Simulation summary

Ir(acac)(CO)₂ adsorbed on H-precovered Ir(211) (5.5 H/nm²), 1.82 nm² cell, acac: acetylacetonate by rev-vdW-DF2 (remark: an adsorbed state may be short-lived) → nearest-neighbour distance from adsorbate Ir to surface Ir 2.63 angstrom, closest O(ads)–Ir(surf) contact 2.17 angstrom, closest C(ads)–Ir(surf) contact 1.97 angstrom, d_max(C-C) within the adsorbate 1.50 angstrom, maximum C-O bond length within the adsorbate 1.26 angstrom, internal Ir-O bond length of the adsorbate 2.14 angstrom